DFT results

A (100)-oriented surface of ordered K0.2Na0.8I (space group Immm) (6.9 Å thick film) was studied in HSE06 hybrid DFT, where its average nearest-neighbor distance equals 3.185 Å, its geometric slab thickness excluding atomic radii equals 5.026 Å and its smallest interatomic separation equals 3.054 Å. The (11-20) surface of SnGe3 (space group R-3) (15.5 Å film) was studied in r2SCAN meta-GGA, where its average nearest-neighbor distance equals 2.549 Å, its geometric slab thickness excluding atomic radii equals 15.17 Å and its smallest interatomic separation equals 2.452 Å.